Simulation summary

bare W(110), surface W atom (bonded to 10 W, and to Br of the adsorbate; level with the adsorbate-free surface's top heavy atom; one of 2 alike) beside intact adsorbed HBr, coverage 0.88 per nm²
functional: PBEsol ΔSCF on r2SCAN+rVV10 geometries
remark: its lab check passed, but had no case like this; at best metastable, as a reacted form is lower
W 4f7/2 binding energy (referenced to the Fermi level, calibrated to one measured line): 31.25 eV
ΔE_B(W 4f7/2) relative to the substrate line: -0.15 eV